When Rb4Mo14N21 (P-6) is calculated with PBEsol, the bulk modulus is 151 GPa.